1. TaSi5Mo2Ru4 (space group I4/mmm, no. 139): HSE06 calculated bandgap 0.00 eV
2. HfZr2TiO8 (space group Imm2): SevenNet-0 (machine-learned potential) volume 12.5 Å3/atom